First-principles data

ωB97M-V//ωB97X-D3(BJ) predicts that PH₃⁺ formation by elimination of neutral Ru(CO)₂ from gas-phase Ru(CO)₂(PH₃)⁺ (remark: not checked against measurements; unsure, as CCSD(T) disagrees) has a ΔE_diss(0 K) of 4.62 eV.

transition-state theory on optB88-vdW//r2SCAN+rVV10 predicts that the reaction Cl* + SiH2Cl2 → H* + SiHCl3 on Si₀.₅Ge₀.₅(100)-(2×1) with the dangling bond of each dimer atom saturated by one Cl (1.22 nm² cell, gas at 10 Pa) (remark: r2SCAN+rVV10 missed its lab check on sticking probabilities; one random arrangement of the alloy) has an Arrhenius activation energy Ea with the adsorbed state as initial state, T = 250 °C of 1.25 eV, a common logarithm of the forward reaction rate coefficient (per second, from the adsorbed state) at 250 °C of -0.7, a log10 of the reverse rate constant in s⁻¹ at 250 °C of -2.8 and a base-10 logarithm of the reactive sticking coefficient, 250 °C of -14.0.

r2SCAN+rVV10 gives the reaction Ru(PhEt)(Et-chd·H)* + H2 → RuH(PhEt)* + Et-chd·H2 on methylated amorphous SiO2 (a model of SiOCH), with 2.8 Si-CH3 and 1.4 OH per nm², carrying the product of O-H* + Ru(PhEt)(Et-chd) → O-Ru(PhEt)(Et-chd·H)* (1.45 nm² cell) (remark: not checked against measurements; one patch of a glass that a learned potential made; the slab may have a lower form) a reaction energy from the separated reactants to the adsorbed products of -1.04 eV, an overall reaction energy, separated reactants to separated products of 0.29 eV and a product desorption energy of 1.33 eV.

PBEsol gives TiO₂ (rutile) ((001) film at +1% biaxial strain, space group I212121, the ideal rutile cell's axes a ≤ b, single domain at 0 K and fixed strain) (remark: the same calculation in r2SCAN+rVV10 missed its lab check; its symmetry isn't settled; undoped rutile TiO2 comes out much too soft) a directionally averaged static relative permittivity εr of 298, a static k value in the film thickness direction of 520, a static κ along the a axis of 185, a static dielectric constant along b of 185 and a static permittivity εc of 520.

r2SCAN with HSE06 band edges + a polaron self-interaction correction predicts that lithium substituting for gallium (Li_Ga) in β-Ga₂O₃ in C2/m (on the 4i site with 4 O neighbours at a mean 1.85 Å) (remark: a lower state may be missing; the host's gap may be too narrow; the carriers probably lie mostly on the host's atoms) has a (−/2−) double acceptor level above the valence band of 2.21 eV and a (−/2−) double acceptor level below the conduction band of 1.99 eV.

r2SCAN+rVV10 predicts that the reaction TiCl3* → TiCl2* + Cl* (further dissociation; following TiCl4 → TiCl3* + Cl*; the grafted Ti is bonded to three Ir of the surface) on bare Ir(111) surface (1.02 nm² cell) (remark: not checked against measurements) has an activation energy Ea of 0.46 eV and a ΔE‡_rev of 0.20 eV.

harmonic transition-state theory on RPBE//rev-vdW-DF2 predicts that the reaction Mo((CH3)3CN)2(N(CH3)2)2* → Mo(CH3C(CH2)(CH3)N)((CH3)3CN)(N(CH3)2)2* + H* on Mo(110) precovered with 3.4 N(CH3)2 per nm² (1.75 nm² cell) (remark: the layer rearranges into a higher form than its reference, and a lower one may exist; may be too fast, as any rise to the separated fragments isn't counted) has a log10(sr) at 300 °C, with sr the reactive sticking coefficient without blocking by the layer of -72.4.

HSE06 on r2SCAN geometries predicts that an O atom (neighbours Ga at 1.90 Å (which has 3 O), Zn at 1.95 Å (4 O), Zn at 2.02 Å (4 O), Zn at 2.04 Å (4 O); 2.84 Å from the defect) at an O vacancy (charge +1; the missing O was bonded to 1 Ga and 3 Zn; nearest metals Ga at 1.8 Å, Zn at 2.1 Å, Zn at 2.9 Å, Zn at 3.1 Å and Ga at 3.3 Å) in amorphous InGaZnO₄ quenched at 3 K/ps (remark: a learned potential made the glass; it may ionize in a larger cell; this form is never the stable one in HSE06) has a s-like net spin within the atom's PAW radius of 0.008 electrons and a p-electron spin moment of the atom within its PAW sphere of 0.058 electrons.

HSE06 on r2SCAN+rVV10 geometries gives ZrO₂ (polar orthorhombic, No. 29) doped with Sc and Nb on 12.5% and 12.5% of the cation sites respectively (stress-free, one quasi-random Zr24Sc4Nb4O64 cell, lowest unconstrained path found for polarization reversal in 32 formula units) a theoretical VBM–CBM gap (at the transition state) of 4.72 eV.

transition-state theory on HSE06-D3(BJ)//r2SCAN+rVV10 predicts that the reaction [C5H7O2]* + Hf(NMe2)4 → NMe2* + [C5H7O2]Hf(NMe2)3* (Hf(NMe2)4 = tetrakis(dimethylamido)hafnium) at a full inhibitor layer of acetylacetone (enol) (bound by Hacac + OH* → C5H7O2* + H2O; 3.3 per nm²), less one molecule per cell, on amorphous HfO₂ with 6.7×10¹⁴ OH/cm² (1.19 nm² cell, gas at 10 Pa) (remark: not checked against measurements; from a constrained structure, not a true saddle; one patch of a glass that a learned potential made; other bonds change too; the constraint may raise the top; the product can fall back, so it assumes a further step that takes 1 s; with estimated vibrations) has a log10(net TOF / s⁻¹) at 150 °C, without competing reactions of -21.8, a log10(net TOF / s⁻¹) at 250 °C, without competing reactions of -20.7 and a log10(net TOF / s⁻¹) at 350 °C, without competing reactions of -20.7.

LAK + Boltzmann transport with a constant mean free path gives YZnSn in P6₃/mmc (r2SCAN structure) (remark: the same calculation in r2SCAN missed its lab check) an ordinary RH at 295 K (H ∥ a, low-field limit, negative if electron-like) of -23.1 ×10⁻¹⁰ m³/C, a normal Hall coefficient at 295 K in a weak magnetic field parallel to c (negative for n-type conduction) of 2.76 ×10⁻¹⁰ m³/C and an orientation-averaged normal Hall coefficient at 295 K (low field, negative for n-type conduction) of -14.5 ×10⁻¹⁰ m³/C.

PBEsol (partly with r2SCAN force constants) + T-matrix and Boltzmann transport predicts that cadmium at a substitutional site (Cd_Ge) in Ge (charge -2, no free-carrier scattering, 1e20 defects/cm³) (remark: the same calculation in r2SCAN missed its lab check on dopants that give free carriers; the host's gap nearly or wholly closes in this functional; sensitive to a small gap between the defect's levels) has a phonon thermal conductivity at 300 K with the defect's mass mismatch but unchanged force constants of 45.7 W/(m·K) and a LTC at 300 K with the defect modelled solely by changes in interatomic force constants of 32.4 W/(m·K).